Relaxed structures from a DFT study of interstitial B at the Si core of the basal 30° Shockley partial in SiC (P63mc)

They can include metastable forms and reference structures, such as a clean host or a free molecule. Learned potentials proposed many of the starting structures, and made any amorphous part.

The defect in the dipole's cell (BC448Si448, charge +1), relaxed in r2SCAN:
897
Lattice="19.1785 -20.1684 -0.681 18.2296 20.1684 0.7312 0 0 12.3107" pbc="T T T"
C 24.387 -2.795 0.027
Si 11.867 0.264 0.04
C 19.035 -2.832 0.142
Si 20.791 -2.194 0.106
C 15.389 -0.33 0.074
C 17.275 -17.957 0.203
Si 20.839 -17.332 0.205
C 20.89 -5.353 0.23
Si 19.095 -4.728 0.217
Si 24.477 -4.7 0.25
Si 15.483 -2.218 0.182
C 15.554 -15.435 0.289
C 20.889 -15.442 0.256
Si 19.115 -14.809 0.265
C 19.142 -12.914 0.293
C 24.503 -12.928 0.321
Si 15.586 -12.288 0.324
Si 20.926 -12.291 0.295
C 15.593 -10.405 0.322
C 20.932 -10.398 0.304
Si 17.369 -9.773 0.3
Si 22.713 -9.766 0.33
C 17.361 -7.88 0.278
C 22.704 -7.861 0.322
Si 15.58 -7.261 0.292
Si 20.913 -7.246 0.28
C 15.559 -5.376 0.262
Si 13.778 -4.756 0.304
C 13.737 -2.863 0.268
Si 10.249 -2.318 0.334
C 13.807 -12.905 0.36
C 10.259 -10.39 0.421
C 26.29 -10.408 0.402
Si 12.038 -9.774 0.371
C 12.034 -7.893 0.35
Si 10.255 -7.285 0.412
Si 26.282 -7.255 0.44
C 10.25 -5.413 0.417
C 26.287 -5.343 0.446
Si 28.077 -9.787 0.473
C 28.077 -7.874 0.511
Si 8.481 -4.784 0.494
C 8.487 -2.906 0.535
C 31.713 -5.369 0.639
Si 29.952 -4.731 0.607
Si 8.668 0.247 0.593
C 3.226 -2.844 0.676
B 27.308 -2.815 0.736
C 30.073 -2.82 0.729
Si 5.003 -2.221 0.656
Si 31.847 -2.196 0.762
C 5.077 -0.327 0.754
Si 3.33 0.313 0.786
C 31.912 -0.299 0.869
Si 30.177 0.346 0.94
Si 35.435 0.322 0.856
C 3.428 2.203 0.882
Si 7.052 2.786 0.944
C 8.849 2.114 0.992
C 30.211 2.238 1.033
Si 33.746 2.846 0.971
C 7.091 4.684 1.003
Si 5.305 5.336 0.972
Si 28.487 2.972 1.131
Si 10.699 5.293 1.127
Si 32.02 5.375 1.068
C 10.693 7.208 1.134
Si 7.113 7.853 1.052
C 28.493 4.825 1.153
Si 26.713 5.424 1.223
C 26.711 7.299 1.22
Si 12.478 7.843 1.215
Si 28.49 7.907 1.164
C 12.474 9.742 1.231
Si 24.929 10.402 1.222
C 24.932 12.282 1.22
C 25.005 2.246 1.282
Si 12.522 2.784 1.35
Si 23.225 2.867 1.34
C 12.497 4.682 1.259
C 17.864 4.727 1.348
C 23.185 4.753 1.301
Si 16.076 5.348 1.323
Si 21.404 5.375 1.326
C 16.054 7.244 1.286
C 21.386 7.266 1.301
Si 17.83 7.875 1.303
Si 23.156 7.9 1.274
C 17.823 9.764 1.296
C 23.152 9.778 1.261
Si 14.26 10.38 1.273
Si 19.602 10.399 1.293
C 14.272 12.28 1.3
C 19.611 12.292 1.304
Si 12.498 12.902 1.276
Si 17.838 12.913 1.318
Si 23.163 12.91 1.269
C 23.179 14.792 1.303
Si 21.418 15.431 1.345
Si 25.083 0.341 1.373
C 14.338 2.189 1.413
C 19.702 2.218 1.403
Si 17.913 2.839 1.41
C 17.866 14.802 1.355
Si 16.1 15.435 1.363
C 16.151 17.331 1.429
Si 17.939 17.963 1.436
C 23.351 -0.297 1.467
Si 19.797 0.325 1.504
C 18.013 19.859 1.51
Si 23.53 -2.174 1.61
C 18.052 -0.32 1.553
Si 14.446 0.298 1.588
C 19.935 -17.959 1.731
C 16.386 -2.846 1.72
C 21.749 -2.818 1.651
Si 18.138 -2.208 1.667
C 12.659 -0.352 1.687
Si 18.172 -17.328 1.75
C 18.218 -15.44 1.8
Si 16.449 -14.805 1.828
Si 21.794 -14.817 1.804
C 21.819 -12.918 1.833
Si 18.253 -12.291 1.836
C 18.26 -10.403 1.838
Si 20.037 -9.769 1.838
C 14.694 -7.882 1.84
C 20.029 -7.872 1.82
Si 18.244 -7.254 1.81
C 18.221 -5.366 1.768
C 23.589 -5.324 1.804
Si 16.435 -4.739 1.782
Si 21.781 -4.715 1.757
Si 12.823 -2.234 1.8
C 16.472 -12.914 1.854
Si 12.926 -12.275 1.909
Si 23.606 -12.299 1.858
C 12.929 -10.398 1.902
C 23.608 -10.401 1.876
Si 14.703 -9.772 1.863
Si 25.392 -9.778 1.936
Si 12.913 -7.266 1.877
Si 23.598 -7.233 1.864
C 12.893 -5.38 1.859
Si 11.113 -4.758 1.939
C 11.065 -2.832 1.946
Si 9.366 -9.773 1.968
C 9.364 -7.898 1.957
C 25.384 -7.869 1.959
Si 7.592 -7.275 2.018
C 7.601 -5.4 2.044
Si 27.252 -4.807 2.033
Si 28.998 -7.271 2.07
C 29.031 -5.372 2.109
Si 5.843 -4.749 2.107
C 27.427 -2.857 2.148
Si 7.667 -2.259 2.118
Si 32.617 -4.732 2.204
C 5.879 -2.856 2.168
Si 2.358 -2.208 2.228
C 7.828 -0.367 2.196
C 32.689 -2.834 2.296
Si 29.234 -2.177 2.296
Si 34.473 -2.203 2.307
C 2.426 -0.313 2.304
Si 0.676 0.319 2.33
Si 6.028 0.287 2.282
Si 27.647 0.527 2.329
C 34.541 -0.307 2.39
Si 32.788 0.333 2.432
Si 4.347 2.819 2.438
C 29.297 -0.305 2.483
C 6.128 2.175 2.451
C 32.854 2.22 2.509
C 4.396 4.713 2.495
Si 9.781 2.725 2.621
Si 31.102 2.863 2.573
C 9.792 4.644 2.631
C 31.128 4.749 2.613
Si 8.002 5.306 2.567
C 8.01 7.219 2.596
C 27.626 2.35 2.688
Si 29.373 5.42 2.685
C 29.379 7.295 2.694
Si 9.796 7.84 2.666
C 9.795 9.745 2.7
Si 25.857 2.915 2.793
C 25.832 4.788 2.777
Si 13.395 5.325 2.801
Si 24.057 5.399 2.825
C 13.378 7.226 2.768
C 18.723 7.255 2.847
C 24.046 7.282 2.809
Si 15.158 7.861 2.815
Si 20.495 7.885 2.839
Si 25.82 7.907 2.765
C 15.151 9.753 2.817
C 20.49 9.771 2.828
C 25.818 9.779 2.751
Si 11.583 10.372 2.764
Si 16.933 10.39 2.835
Si 22.266 10.404 2.805
C 11.595 12.276 2.799
C 22.273 12.291 2.811
Si 15.17 12.907 2.85
Si 20.503 12.915 2.843
C 26.062 -0.276 2.939
C 11.606 2.135 2.893
C 22.356 2.228 2.894
Si 15.235 2.823 2.939
Si 20.573 2.85 2.926
C 15.19 4.712 2.863
C 20.528 4.737 2.876
Si 18.744 5.361 2.879
C 16.945 12.287 2.853
C 15.203 14.8 2.89
C 20.525 14.801 2.879
Si 18.761 15.435 2.903
Si 22.445 0.335 2.996
C 17.033 2.207 2.957
C 18.806 17.329 2.965
C 15.396 -0.334 3.116
C 20.698 -0.31 3.054
Si 17.139 0.312 3.066
C 19.05 -2.833 3.212
C 24.476 -2.798 3.209
Si 15.481 -2.222 3.243
Si 20.816 -2.197 3.172
C 17.276 -17.956 3.283
Si 20.84 -17.333 3.281
C 20.89 -15.443 3.333
Si 19.116 -14.809 3.343
C 15.559 -5.378 3.335
C 20.896 -5.353 3.303
Si 19.1 -4.729 3.292
Si 24.483 -4.701 3.35
C 13.736 -2.868 3.323
Si 11.788 0.254 3.288
C 15.556 -15.434 3.367
C 13.808 -12.904 3.438
C 19.142 -12.914 3.37
C 24.501 -12.926 3.399
Si 15.587 -12.288 3.4
Si 20.926 -12.291 3.372
C 15.593 -10.405 3.396
C 20.933 -10.399 3.381
Si 12.038 -9.774 3.446
Si 17.368 -9.774 3.376
Si 22.713 -9.766 3.406
C 12.034 -7.893 3.427
C 17.36 -7.881 3.353
C 22.706 -7.86 3.398
Si 15.58 -7.262 3.368
Si 20.915 -7.245 3.356
Si 13.779 -4.758 3.376
Si 26.246 -2.118 3.357
C 10.259 -10.388 3.499
C 26.29 -10.411 3.483
Si 10.254 -7.286 3.48
Si 26.286 -7.25 3.515
C 10.249 -5.416 3.487
C 26.283 -5.339 3.511
Si 28.077 -9.785 3.552
C 28.076 -7.872 3.588
Si 8.478 -4.79 3.583
C 8.474 -2.917 3.646
Si 10.227 -2.316 3.594
C 31.702 -5.365 3.717
Si 29.935 -4.724 3.695
C 3.227 -2.844 3.748
Si 5.005 -2.221 3.725
C 30.024 -2.826 3.819
Si 31.814 -2.19 3.847
C 5.087 -0.326 3.798
Si 3.335 0.312 3.844
Si 8.593 0.262 3.842
Si 35.437 0.323 3.939
C 31.88 -0.294 3.963
Si 30.123 0.357 4.034
C 3.431 2.202 3.957
Si 7.038 2.802 4.029
C 8.813 2.138 4.088
C 30.211 2.24 4.115
Si 33.747 2.848 4.052
C 7.083 4.694 4.083
Si 5.301 5.34 4.05
Si 32.022 5.375 4.147
Si 7.113 7.853 4.131
C 10.216 -0.507 4.157
Si 28.477 2.927 4.215
C 28.488 4.801 4.231
Si 10.701 5.293 4.202
C 10.693 7.207 4.212
Si 28.489 7.91 4.241
C 12.503 4.686 4.331
Si 26.715 5.421 4.298
C 26.712 7.298 4.295
Si 12.477 7.844 4.294
C 12.473 9.745 4.312
C 23.153 9.778 4.337
Si 24.929 10.403 4.298
C 24.933 12.283 4.296
Si 23.164 12.911 4.345
Si 25.108 0.372 4.448
C 24.999 2.261 4.352
Si 12.535 2.794 4.421
Si 23.22 2.87 4.412
C 17.862 4.726 4.425
C 23.182 4.755 4.377
Si 16.074 5.347 4.401
Si 21.403 5.376 4.403
C 16.054 7.243 4.364
C 21.386 7.267 4.378
Si 17.829 7.875 4.381
Si 23.155 7.9 4.35
C 17.823 9.764 4.374
Si 14.258 10.382 4.352
Si 19.602 10.399 4.37
C 14.268 12.283 4.379
C 19.612 12.291 4.382
Si 12.492 12.907 4.355
Si 17.839 12.912 4.397
C 17.867 14.802 4.435
C 23.18 14.793 4.376
Si 16.101 15.435 4.445
Si 21.418 15.432 4.42
C 23.358 -0.289 4.535
C 14.354 2.191 4.484
C 19.697 2.217 4.477
Si 17.908 2.837 4.486
C 16.158 17.33 4.517
Si 17.942 17.963 4.519
C 18.03 -0.319 4.627
Si 14.531 0.297 4.649
Si 19.782 0.323 4.575
C 18.015 19.859 4.592
C 21.73 -2.82 4.731
Si 18.127 -2.208 4.734
Si 23.499 -2.173 4.707
C 12.843 -0.367 4.742
C 19.939 -17.959 4.809
Si 18.174 -17.329 4.829
C 18.217 -5.366 4.841
Si 21.779 -4.718 4.834
C 16.372 -2.843 4.791
C 18.218 -15.439 4.878
Si 16.449 -14.805 4.906
Si 21.791 -14.812 4.882
C 16.472 -12.912 4.932
C 21.818 -12.914 4.911
Si 18.253 -12.291 4.913
Si 23.606 -12.297 4.936
C 18.259 -10.403 4.916
Si 14.708 -9.778 4.94
Si 20.037 -9.77 4.915
C 14.705 -7.895 4.917
C 20.027 -7.873 4.895
Si 18.242 -7.255 4.885
Si 23.595 -7.235 4.943
C 12.926 -5.419 4.936
C 23.583 -5.336 4.886
Si 16.43 -4.738 4.857
Si 12.868 -2.261 4.872
Si 12.926 -12.273 4.986
C 12.93 -10.397 4.979
C 23.61 -10.398 4.954
Si 9.368 -9.768 5.046
Si 25.394 -9.77 5.014
C 9.367 -7.89 5.035
C 25.387 -7.857 5.036
Si 12.93 -7.286 4.954
Si 11.153 -4.838 5.013
C 11.165 -3.009 5.015
C 27.205 -2.731 4.977
Si 7.592 -7.276 5.098
Si 28.973 -7.236 5.147
C 7.593 -5.405 5.124
Si 27.198 -4.664 5.05
C 28.982 -5.327 5.181
Si 5.834 -4.755 5.186
C 5.847 -2.869 5.248
Si 7.604 -2.251 5.2
Si 32.604 -4.729 5.281
Si 2.366 -2.208 5.306
Si 29.041 -2.147 5.3
C 7.616 -0.357 5.297
C 32.667 -2.833 5.371
Si 34.46 -2.201 5.385
C 2.446 -0.313 5.381
Si 0.685 0.318 5.409
Si 5.932 0.303 5.374
C 29.173 -0.262 5.538
C 34.538 -0.306 5.466
Si 32.786 0.333 5.501
C 6.103 2.189 5.531
Si 4.336 2.831 5.518
C 32.852 2.221 5.587
Si 31.1 2.865 5.648
C 4.39 4.721 5.573
Si 8.004 5.307 5.644
Si 9.8 2.738 5.689
C 9.798 4.651 5.708
C 31.128 4.751 5.69
C 8.011 7.22 5.675
Si 9.796 7.842 5.744
C 27.589 2.379 5.762
Si 29.373 5.423 5.752
C 13.376 7.226 5.848
C 29.379 7.297 5.768
Si 25.819 7.91 5.84
C 9.792 9.75 5.779
C 25.818 9.783 5.828
Si 11.576 10.384 5.842
C 10.244 -0.516 5.896
Si 25.833 2.947 5.861
C 15.188 4.712 5.943
C 25.823 4.81 5.851
Si 13.393 5.323 5.882
Si 24.049 5.41 5.901
C 18.722 7.256 5.924
C 24.043 7.29 5.886
Si 15.156 7.862 5.893
Si 20.494 7.888 5.916
C 15.149 9.755 5.896
C 20.49 9.772 5.905
Si 16.932 10.392 5.913
Si 22.266 10.405 5.882
C 11.577 12.295 5.876
C 16.941 12.288 5.931
C 22.274 12.293 5.888
Si 15.165 12.91 5.928
Si 20.504 12.916 5.921
C 25.937 -0.267 6.007
C 11.637 2.153 5.952
C 17.03 2.207 6.039
C 22.347 2.238 5.967
Si 15.231 2.822 6.02
Si 20.567 2.854 6
C 20.524 4.74 5.953
Si 18.742 5.363 5.956
C 15.194 14.803 5.968
C 20.528 14.802 5.957
Si 18.763 15.436 5.982
C 18.813 17.33 6.045
C 20.682 -0.309 6.12
Si 22.425 0.345 6.055
Si 27.588 0.563 6.124
Si 20.775 -2.197 6.235
C 15.387 -0.33 6.226
Si 11.867 0.264 6.195
Si 17.134 0.313 6.162
C 19.023 -2.835 6.279
C 24.41 -2.795 6.298
Si 15.48 -2.219 6.331
C 17.275 -17.956 6.36
Si 20.84 -17.332 6.361
C 15.554 -15.434 6.445
C 20.89 -15.441 6.412
Si 19.116 -14.809 6.421
C 19.142 -12.914 6.448
C 17.36 -7.881 6.432
Si 15.58 -7.262 6.446
Si 20.912 -7.248 6.432
C 15.559 -5.377 6.415
C 20.888 -5.357 6.376
Si 19.093 -4.73 6.365
Si 24.465 -4.695 6.431
C 13.735 -2.863 6.421
Si 26.179 -2.113 6.381
C 13.806 -12.904 6.516
C 24.503 -12.926 6.477
Si 15.586 -12.288 6.479
Si 20.926 -12.291 6.45
C 15.593 -10.404 6.477
C 20.932 -10.399 6.459
Si 12.039 -9.773 6.526
Si 17.368 -9.773 6.454
Si 22.712 -9.766 6.484
C 12.035 -7.892 6.506
C 22.702 -7.865 6.474
Si 13.778 -4.756 6.458
Si 10.249 -2.318 6.489
C 10.26 -10.388 6.576
C 26.29 -10.404 6.56
Si 28.074 -9.772 6.628
Si 10.255 -7.284 6.568
Si 26.287 -7.209 6.585
C 10.251 -5.413 6.572
C 26.279 -5.287 6.572
Si 8.481 -4.784 6.649
C 28.069 -7.854 6.665
C 8.488 -2.906 6.691
Si 8.668 0.247 6.748
C 31.677 -5.349 6.791
Si 29.899 -4.697 6.755
C 3.228 -2.845 6.832
C 29.925 -2.798 6.846
Si 5.005 -2.221 6.812
Si 31.758 -2.19 6.9
C 5.078 -0.327 6.91
Si 3.331 0.313 6.942
C 31.879 -0.296 7.023
Si 35.433 0.323 7.013
C 3.429 2.203 7.038
Si 30.139 0.347 7.093
C 8.849 2.114 7.147
Si 7.052 2.786 7.099
Si 33.745 2.847 7.128
Si 5.305 5.337 7.127
C 30.198 2.243 7.187
C 7.091 4.685 7.159
Si 32.02 5.376 7.224
Si 7.114 7.857 7.209
Si 28.477 2.981 7.284
C 28.49 4.833 7.305
Si 10.699 5.294 7.283
C 10.693 7.21 7.291
Si 28.49 7.909 7.318
C 24.973 2.299 7.418
C 12.497 4.682 7.415
Si 26.711 5.434 7.373
C 16.054 7.245 7.441
C 26.71 7.306 7.373
Si 12.476 7.849 7.371
Si 23.153 7.904 7.428
C 12.469 9.752 7.388
C 23.152 9.781 7.415
Si 14.254 10.387 7.429
Si 19.601 10.401 7.447
Si 24.929 10.403 7.376
C 24.933 12.282 7.375
Si 12.479 12.92 7.431
Si 23.164 12.91 7.425
Si 25.011 0.42 7.5
Si 12.523 2.784 7.505
Si 23.202 2.892 7.486
C 17.862 4.728 7.502
C 23.172 4.771 7.454
Si 16.075 5.349 7.478
Si 21.396 5.384 7.481
C 21.382 7.272 7.456
Si 17.829 7.877 7.458
C 17.823 9.765 7.451
C 14.259 12.29 7.456
C 19.611 12.293 7.459
Si 17.837 12.914 7.474
C 17.864 14.804 7.511
C 23.18 14.792 7.459
Si 16.097 15.436 7.52
Si 21.419 15.432 7.5
C 23.297 -0.282 7.613
C 14.339 2.189 7.568
C 19.697 2.22 7.555
Si 17.91 2.84 7.563
C 16.151 17.332 7.59
Si 17.939 17.964 7.594
Si 23.394 -2.174 7.742
C 18.044 -0.321 7.703
Si 14.447 0.298 7.743
Si 19.785 0.326 7.651
C 18.012 19.86 7.667
C 21.654 -2.823 7.788
Si 18.125 -2.21 7.811
C 12.66 -0.352 7.842
C 19.936 -17.958 7.886
Si 18.172 -17.327 7.905
C 18.218 -5.366 7.919
Si 16.433 -4.74 7.935
Si 21.759 -4.719 7.907
C 16.377 -2.847 7.869
C 18.218 -15.439 7.955
Si 16.449 -14.804 7.983
Si 21.795 -14.815 7.959
C 16.472 -12.913 8.01
C 21.821 -12.915 7.988
Si 18.252 -12.29 7.991
Si 23.608 -12.295 8.013
C 18.259 -10.402 7.993
C 23.612 -10.394 8.031
Si 14.703 -9.771 8.018
Si 20.037 -9.77 7.993
C 14.695 -7.881 7.995
C 20.027 -7.874 7.973
Si 12.913 -7.266 8.032
Si 18.243 -7.255 7.963
Si 23.589 -7.236 8.018
C 12.893 -5.38 8.015
C 23.568 -5.344 7.96
Si 12.824 -2.234 7.955
Si 12.925 -12.273 8.065
C 12.929 -10.397 8.057
Si 9.367 -9.772 8.124
Si 25.395 -9.759 8.09
C 9.365 -7.897 8.112
C 25.389 -7.836 8.11
Si 11.113 -4.758 8.094
Si 27.18 -4.629 8.132
C 11.065 -2.832 8.102
C 27.158 -2.689 8.09
Si 7.593 -7.275 8.174
Si 28.967 -7.222 8.224
C 7.601 -5.4 8.199
C 28.969 -5.307 8.259
Si 5.844 -4.749 8.263
C 5.88 -2.856 8.324
Si 7.668 -2.259 8.274
Si 32.595 -4.726 8.351
C 32.644 -2.827 8.427
Si 2.359 -2.208 8.383
Si 29.024 -2.142 8.389
C 7.828 -0.367 8.352
Si 6.029 0.287 8.438
Si 34.448 -2.2 8.451
C 2.426 -0.313 8.459
C 34.529 -0.305 8.541
Si 0.676 0.32 8.485
Si 27.606 0.569 8.473
C 29.247 -0.279 8.644
Si 32.773 0.332 8.579
C 6.128 2.175 8.606
Si 4.347 2.82 8.593
C 32.847 2.22 8.662
Si 31.095 2.865 8.725
C 4.396 4.714 8.65
Si 8.002 5.307 8.722
C 27.604 2.383 8.843
Si 9.781 2.725 8.777
C 9.792 4.645 8.786
C 31.125 4.751 8.768
Si 29.371 5.424 8.839
C 8.01 7.221 8.752
C 29.378 7.298 8.85
Si 9.795 7.846 8.82
Si 25.837 2.953 8.934
C 25.824 4.815 8.926
C 13.378 7.228 8.922
Si 25.819 7.91 8.92
C 9.79 9.755 8.854
C 25.818 9.781 8.907
Si 11.573 10.389 8.919
C 25.946 -0.131 9.025
C 11.606 2.135 9.048
C 22.343 2.247 9.048
C 15.19 4.713 9.018
C 20.521 4.744 9.032
Si 13.395 5.326 8.956
Si 18.74 5.365 9.034
Si 24.048 5.414 8.978
C 18.721 7.258 9.002
C 24.042 7.293 8.964
Si 15.157 7.864 8.97
Si 20.492 7.891 8.994
C 15.149 9.757 8.971
C 20.489 9.774 8.983
Si 16.931 10.393 8.99
Si 22.266 10.406 8.961
C 11.572 12.302 8.955
C 16.939 12.29 9.008
C 22.273 12.292 8.966
Si 15.163 12.913 9.003
Si 20.503 12.915 8.998
C 15.189 14.806 9.042
C 20.525 14.802 9.034
Si 22.408 0.354 9.141
C 17.034 2.207 9.114
Si 15.236 2.823 9.095
Si 20.563 2.858 9.08
Si 18.761 15.435 9.058
C 18.808 17.329 9.12
C 20.672 -0.306 9.208
Si 17.14 0.312 9.223
C 24.252 -2.799 9.28
Si 20.756 -2.195 9.316
Si 25.923 -1.966 9.302
C 15.397 -0.335 9.273
C 17.274 -17.956 9.436
Si 20.841 -17.332 9.436
Si 19.088 -4.729 9.446
C 19.012 -2.835 9.365
Si 15.482 -2.222 9.4
Si 11.789 0.254 9.444
C 15.554 -15.434 9.522
C 20.89 -15.442 9.489
Si 19.116 -14.809 9.498
C 19.142 -12.914 9.526
Si 20.926 -12.291 9.528
C 20.931 -10.399 9.537
Si 17.369 -9.773 9.532
C 17.361 -7.88 9.509
Si 15.581 -7.262 9.524
Si 20.911 -7.248 9.511
C 15.56 -5.376 9.491
C 20.884 -5.356 9.458
Si 13.78 -4.758 9.532
Si 24.44 -4.683 9.494
C 13.737 -2.868 9.48
C 13.807 -12.904 9.593
C 24.501 -12.923 9.554
Si 15.586 -12.288 9.555
C 15.593 -10.404 9.552
C 26.29 -10.403 9.635
Si 12.038 -9.773 9.602
Si 22.711 -9.767 9.562
C 12.035 -7.892 9.583
C 22.701 -7.866 9.553
Si 10.255 -7.286 9.636
C 10.249 -5.416 9.643
C 10.259 -10.388 9.654
Si 28.073 -9.773 9.704
C 28.069 -7.853 9.744
Si 26.284 -7.205 9.666
C 26.28 -5.251 9.669
Si 8.479 -4.79 9.738
Si 10.228 -2.316 9.75
Si 29.91 -4.711 9.83
C 8.475 -2.917 9.802
C 31.686 -5.354 9.868
C 3.228 -2.844 9.903
C 29.948 -2.807 9.923
Si 5.006 -2.221 9.881
Si 31.778 -2.186 9.973
C 5.087 -0.326 9.953
Si 3.335 0.312 9.999
Si 8.594 0.262 9.997
C 31.869 -0.292 10.112
Si 35.434 0.323 10.088
C 3.431 2.203 10.112
Si 30.113 0.36 10.176
C 8.813 2.138 10.243
Si 7.038 2.802 10.184
Si 33.745 2.848 10.203
C 7.083 4.695 10.238
Si 5.301 5.342 10.205
C 10.217 -0.507 10.312
C 30.203 2.242 10.267
Si 32.02 5.375 10.301
Si 7.113 7.857 10.285
Si 28.473 2.935 10.367
C 28.485 4.806 10.386
Si 10.701 5.294 10.357
C 10.693 7.209 10.365
Si 12.477 7.847 10.446
Si 28.489 7.91 10.397
C 24.973 2.336 10.498
C 12.503 4.686 10.485
C 23.171 4.777 10.532
Si 26.712 5.425 10.454
C 16.053 7.244 10.519
C 21.381 7.274 10.534
C 26.71 7.3 10.452
Si 17.829 7.876 10.536
Si 23.153 7.903 10.507
C 12.471 9.748 10.462
C 17.822 9.765 10.529
C 23.152 9.78 10.494
Si 14.256 10.385 10.506
Si 19.601 10.4 10.526
Si 24.929 10.403 10.454
C 14.263 12.288 10.532
C 19.611 12.293 10.537
C 24.933 12.283 10.452
Si 12.485 12.915 10.507
Si 23.164 12.911 10.5
C 23.18 14.793 10.532
Si 25.05 0.486 10.551
C 14.355 2.191 10.64
C 19.698 2.22 10.638
Si 12.536 2.794 10.577
Si 17.909 2.838 10.644
Si 23.2 2.902 10.566
C 17.862 4.726 10.582
Si 16.074 5.347 10.557
Si 21.395 5.387 10.559
Si 17.837 12.914 10.551
C 17.864 14.803 10.587
Si 16.097 15.436 10.594
Si 21.418 15.432 10.575
C 23.33 -0.271 10.677
Si 19.781 0.326 10.739
C 16.149 17.332 10.658
Si 17.938 17.964 10.668
C 18.012 19.859 10.744
Si 23.367 -2.171 10.802
C 18.031 -0.319 10.789
Si 14.532 0.297 10.806
C 21.647 -2.823 10.877
Si 18.125 -2.207 10.9
C 12.845 -0.367 10.898
C 19.938 -17.96 10.963
Si 18.173 -17.329 10.982
C 18.218 -15.44 11.032
Si 21.791 -14.812 11.038
Si 18.242 -7.253 11.043
C 18.217 -5.364 11.001
C 23.569 -5.339 11.037
Si 16.429 -4.737 11.016
Si 21.759 -4.72 10.989
C 16.372 -2.843 10.954
Si 12.87 -2.261 11.029
Si 16.449 -14.805 11.061
C 16.471 -12.912 11.087
C 21.818 -12.914 11.066
Si 12.926 -12.274 11.142
Si 18.252 -12.29 11.069
Si 23.607 -12.297 11.091
C 12.93 -10.397 11.135
C 18.259 -10.402 11.071
C 23.61 -10.397 11.11
Si 14.708 -9.777 11.096
Si 20.037 -9.77 11.071
C 14.706 -7.894 11.073
C 20.027 -7.872 11.054
Si 12.93 -7.286 11.11
Si 23.589 -7.236 11.094
C 12.927 -5.419 11.093
Si 9.368 -9.769 11.202
Si 25.394 -9.767 11.164
C 9.367 -7.89 11.191
C 25.386 -7.848 11.184
Si 11.154 -4.838 11.168
C 11.166 -3.009 11.171
Si 7.591 -7.276 11.253
Si 28.993 -7.264 11.304
C 7.593 -5.405 11.279
C 29.026 -5.368 11.343
Si 5.833 -4.755 11.341
Si 27.247 -4.776 11.259
Si 32.608 -4.731 11.427
C 5.847 -2.869 11.403
Si 7.604 -2.251 11.355
C 32.667 -2.832 11.5
Si 2.365 -2.208 11.46
Si 34.462 -2.202 11.525
Si 29.217 -2.146 11.523
C 7.616 -0.357 11.453
C 2.445 -0.313 11.535
Si 5.931 0.303 11.529
Si 25.897 -1.937 11.635
C 34.541 -0.307 11.615
Si 0.684 0.318 11.562
Si 32.791 0.333 11.648
C 27.514 -2.945 11.652
C 29.205 -0.27 11.706
C 6.103 2.189 11.686
C 32.853 2.221 11.738
Si 4.336 2.831 11.673
C 4.39 4.721 11.728
Si 9.8 2.738 11.844
Si 31.101 2.865 11.799
C 31.127 4.75 11.845
Si 8.004 5.307 11.799
C 8.01 7.22 11.828
C 27.601 2.372 11.917
C 9.798 4.651 11.862
Si 29.373 5.422 11.908
C 29.378 7.297 11.924
Si 9.796 7.842 11.897
C 9.793 9.75 11.93
Si 25.839 2.939 12.026
C 25.825 4.804 12.013
Si 13.393 5.322 12.036
C 13.377 7.225 12
C 24.044 7.289 12.042
Si 15.157 7.861 12.047
Si 25.82 7.909 11.998
C 15.15 9.754 12.048
C 25.819 9.782 11.985
Si 11.582 10.376 11.996
Si 22.266 10.405 12.039
C 11.591 12.28 12.033
C 22.274 12.293 12.044
C 10.244 -0.516 12.051
C 25.924 -0.166 12.066
C 11.637 2.153 12.107
C 22.356 2.239 12.129
C 15.189 4.712 12.099
C 20.526 4.74 12.11
Si 18.743 5.363 12.113
Si 24.051 5.408 12.059
C 18.722 7.256 12.079
Si 20.494 7.888 12.073
C 20.49 9.773 12.062
Si 16.932 10.391 12.067
C 16.943 12.288 12.085
Si 15.168 12.909 12.08
Si 20.503 12.916 12.076
C 15.197 14.802 12.119
C 20.527 14.802 12.111
Si 18.762 15.436 12.135
Si 22.442 0.346 12.222
C 17.032 2.207 12.196
Si 15.232 2.822 12.176
Si 20.571 2.853 12.161
C 18.809 17.331 12.195
C 20.697 -0.306 12.288
Si 17.137 0.313 12.323
Si 27.606 0.555 12.27
